Computed values

compound & space group & method & result \\
\hline
AlPtTi2 & F-43m & r2SCAN & average Bader volume of Ti 11.5 Å³; average Bader volume of Pt 29.5 Å³; average Bader volume of Al 9.6 Å³ \\
Sc8N5 & R-3m & r2SCAN & average Bader volume of Sc 12.1 Å³; average Bader volume of N 14.8 Å³ \\
Th2KRb3Te6 & C2/m & r2SCAN+rVV10 & average Bader volume of Rb 30.7 Å³; average Bader volume of K 22.0 Å³; average Bader volume of Th 24.8 Å³; average Bader volume of Te 54.3 Å³ \\
InCu5 & P-62m & r2SCAN & average Bader volume of Cu 12.5 Å³; average Bader volume of In 15.9 Å³ \\
GaZnAu2Mg & P3m1 & r2SCAN & average Bader volume of Mg 6.1 Å³; average Bader volume of Au 26.6 Å³; average Bader volume of Zn 15.0 Å³; average Bader volume of Ga 16.7 Å³ \\
NpCeTl2O6 & Fm-3m & r2SCAN+U & average Bader volume of Tl 25.3 Å³; average Bader volume of Ce 15.5 Å³; average Bader volume of Np 13.7 Å³; average Bader volume of O 13.8 Å³ \\
In2Eu & P63/mmc & r2SCAN & average Bader volume of Eu 22.4 Å³; average Bader volume of In 31.0 Å³ \\
CaAgBi & Pnma & r2SCAN+rVV10 & average Bader volume of Ca 15.2 Å³; average Bader volume of Ag 24.0 Å³; average Bader volume of Bi 39.1 Å³ \\